Ga₂MgGeO₆ in R3, #146; r2SCAN+rVV10; ΔH_f: -2.2 eV atom⁻¹
Mo₃Ti in Pm3̄n, #223; DFT (r2SCAN); ΔH_f: 0.0 eV atom⁻¹
HfPbO₄ in I4₁/a, #88; r2SCAN+rVV10; ΔH_f: -2.4 eV atom⁻¹
NiAs-type IrSb; DFT (r2SCAN); ΔH_f: -0.2 eV atom⁻¹
BiLiO₂ in Ibam, #72; r2SCAN+rVV10; ΔH_f: -1.6 eV atom⁻¹
NbAsSe₂ in R3̄m, #166; DFT (r2SCAN); ΔH_f: -0.8 eV atom⁻¹
SnCaSr in Pnma, #62; DFT (r2SCAN); ΔH_f: -0.8 eV atom⁻¹
FeY₂ in I4/mcm, #140, no spin; DFT-PBE; ΔH_f: 0.1 eV atom⁻¹